Computed values

PBEsol ΔSCF on r2SCAN+rVV10 geometries predicts that a surface Mo atom (bonded to 10 Mo, and to Cl of the adsorbate; level with the adsorbate-free surface's top heavy atom; one of 4 alike) beside intact adsorbed HfCp2Cl2 on adsorbate-free Mo (110) facet (at a coverage of 0.89/nm²) (remark: its lab check passed, but had no case like this; at best metastable, as a reacted form is lower) has a Mo 3d5/2 binding energy (referenced to the Fermi level, calibrated to one measured line) of 227.68 eV and a ΔBE(Mo 3d5/2) vs. the substrate peak of -0.21 eV.
r2SCAN on HSE06 geometries predicts that interstitial Ni (Ni_i) in monoclinic hafnium dioxide (charge +1, spin 1/2, about Ci symmetry, nucleus: O with 1 Ni at 1.98 Å and 3 Hf at 2.09 to 2.17 Å, 1.98 Å from the atom with the most spin, mean of 2 alike) (remark: in a test radical the isotropic part was over 25% off the all-electron value) has an isotropic part of the ¹⁷O hyperfine tensor of -28.1 MHz and an A_dip(¹⁷O) (A∥ = A_iso + 2A_dip) of -8.09 MHz.
optB88-vdW//rev-vdW-DF2 gives AlH2(acac) adsorbed on Ru(0001) (acac: acetylacetonate) (remark: the same calculation in rev-vdW-DF2 missed its lab check) an adsorption energy E_ads (negative = bound) of -3.33 eV and a ΔEf [Al(s), CH4(g), H2O(g), H2(g) reference] of 0.56 eV.
r2SCAN molecular dynamics gives a recoiling Al atom in Al2O3 (corundum structure, bonded to 6 O, 190-atom cell at 0 K, kicked along [0.57 0.43 -1 -0.31], 3° from pointing at a bonded neighbour, on a line that passes 0.1 Å from the O atom 1.9 Å ahead) a largest single-atom E_kin excluding the struck atom, following a recoil of 39.1 eV of 25.9 eV and a largest single-atom E_kin excluding the struck atom, following a recoil of 42.8 eV of 28.6 eV.
transition-state theory on HSE06-D3(BJ)//r2SCAN+rVV10 with a CCSD(T) cluster correction gives the etch step (*O)3Si(CH3) + HF(g) + NH3(g) → (*O)2SiF(CH3) + *OH + NH3(g) (HF breaking the Si-O back bond, with NH3 as the proton's relay) on a-SiO2 (4.1 Si-CH3/nm²) (Si center with bond distances of 1.61, 1.64 and 1.66 Å to O and 1.84 Å to C before reaction, 1.66 Å bond cleaved, 1.45 nm² simulation cell) (remark: r2SCAN+rVV10 missed its lab check on barriers; may include the release of crowding strain; one patch of a glass that a learned potential made; one site of one small amorphous model) a log base 10 of the per-second reaction rate constant of the adsorbed species at 25 °C of 2.9, a log base 10 of the per-second reaction rate constant of the adsorbed species at 250 °C of 6.6 and a log base 10 of the per-second reaction rate constant of the adsorbed species at 600 °C of 8.6.
r2SCAN ΔSCF on HSE06 geometries gives the mean line of the regular Ge atoms inside the amorphous GeO2 in a stack of model 2 of the GeO2/Ge(001) interface (remark: one small model of the interface; includes this model's interface dipole) a difference of the Ge 2p binding energy from that of gaseous GeH4 (the solid's counted from the valence band maximum of Ge, and the gas's from the vacuum level) of -5.26 eV.
r2SCAN+rVV10 predicts that layered hexagonal (held flat) AlN with Mg on 16.7% of the cation sites and Ta on 8.33% of the cation sites (clamped to the wurtzite phase's (0001) plane at 0% biaxial strain, one quasi-random Al36Mg8Ta4N48 cell) (remark: not checked against measurements) has an energy above the wurtzite film of 317.0 meV per formula unit.
DD-RSH-CAM predicts that a Zr substitutional on Ge (Zr_Ge) in α-germanium(II) selenide (Pnma) has a nearest-neighbor Zr-Se distance (charge state +2) of 2.75 Å, a displacement of Zr from the lattice site in charge state +2 of 0.74 Å, a nearest-neighbor Zr-Se distance (charge state +1) of 2.69 Å, a displacement of Zr from the lattice site in charge state +1 of 0.50 Å, a nearest-neighbor Zr-Se distance (charge state 0) of 2.68 Å and a displacement of Zr from the lattice site in charge state 0 of 0.52 Å.